Simulation summary

[MACE-MPA-0 (machine-learned potential)] tetragonal TiWCo4Ag2 (P-4m2): formation enthalpy = 0.26 eV/atom
[PBEsol] BaOsF6 (R-3): formation enthalpy = -2.52 eV/atom
[LDA] tetragonal CsNa2OCl (P4/mbm): formation enthalpy = -1.72 eV/atom
[mBEEF] Na2AlScTe4 (P2/m): formation enthalpy = -1.01 eV/atom
[PBEsol] tetragonal LaAuIn5 (P4/mmm): formation enthalpy = -0.39 eV/atom
[optPBE-vdW] rhombohedral Ag8In3Sn (R3m): formation enthalpy = 0.04 eV/atom
[PET-OMat-S (machine-learned potential)] monoclinic Sc6Ni3Zn3BC2 (C2/m): formation enthalpy = -0.38 eV/atom
[MS-PBEl] tetragonal Fe3Co4Si (I4/mmm) (remark: doubtful: it includes the strain energy of another functional's geometry): formation enthalpy = -0.32 eV/atom
[PBEsol] rhombohedral TiInF6 (R-3): formation enthalpy = -2.89 eV/atom
[PET-OMat-S (machine-learned potential)] tetragonal BaMnAlIn2 (P4/mmm): formation enthalpy = -0.16 eV/atom
[HSE06] hexagonal Hf4PbC2Se (P-6m2): formation enthalpy = -1.02 eV/atom
[WC] monoclinic Mg2Au3Ag4 (C2/m) (remark: doubtful: it includes the strain energy of another functional's geometry): formation enthalpy = -0.30 eV/atom
[HSE06] monoclinic Ba6Au3Sb2As (C2/c): formation enthalpy = -1.04 eV/atom
[LDA] orthorhombic titanium monotelluride (Cmcm) (remark: doubtful: it includes the strain energy of another functional's geometry): formation enthalpy = -0.73 eV/atom
[r²SCAN] orthorhombic lead selenide (Cmcm) (remark: doubtful: it includes the strain energy of another functional's geometry): formation enthalpy = -0.66 eV/atom [expt.: PbSe (Fm-3m): formation enthalpy = -102.9 kJ/mol (298 K)]
[SevenNet-l3i5 (machine-learned potential)] rhombohedral ErAlH6 (R-3m): formation enthalpy = -0.24 eV/atom
[PBEsol] Sn5Se2Te3 (Immm): formation enthalpy = -0.34 eV/atom
[rVV10] monoclinic Nb2ReS6 (Cm): formation enthalpy = -1.06 eV/atom
[PBEsol] Cs2PbHfSe4 (P2/m): formation enthalpy = -1.11 eV/atom
[r²SCAN] orthorhombic Ti3C (Cmcm): formation enthalpy = -0.43 eV/atom
[PBEsol] Pb5Se6 (C2/m): formation enthalpy = -0.39 eV/atom
[PET-MAD-S 1.6 (machine-learned potential)] triclinic Cu2CdGeSe2Te2 (P1), P1 chemical order, 50% hetero-pairs: formation enthalpy = -0.25 eV/atom
[rVV10] trigonal Al3NAs2 (P-3m1): formation enthalpy = -0.12 eV/atom
[PET-OMat-S (machine-learned potential)] GdCuGe (P63/mmc): formation enthalpy = -0.69 eV/atom
[PBEsol] rhombohedral Ag3AsO3 (R3c): formation enthalpy = -0.52 eV/atom
[PET-OMat-S (machine-learned potential)] cubic RhPtAgAl (F-43m): formation enthalpy = -0.25 eV/atom
[PET-OMat-S (machine-learned potential)] Ag2CdGeTe3S (Cm), Cm order with 50% unlike pairs: formation enthalpy = -0.21 eV/atom
[PBEsol] monoclinic strontium iron niobate (C2/m) (remark: not the ground state): formation enthalpy = -2.61 eV/atom
[AM05] tetragonal Sr2Cd3ZnGa4 (P-4m2) (remark: doubtful: it includes the strain energy of another functional's geometry): formation enthalpy = -0.29 eV/atom
[r²SCAN] tetragonal Au3BiSe4 (I-42m): formation enthalpy = 0.01 eV/atom
[PBEsol] hexagonal InGeSb (P63mc): formation enthalpy = 0.07 eV/atom
[r²SCAN] triclinic C12H8Br2CuN4 (P-1) (remark: doubtful: it includes the strain energy of another functional's geometry): formation enthalpy = -0.03 eV/atom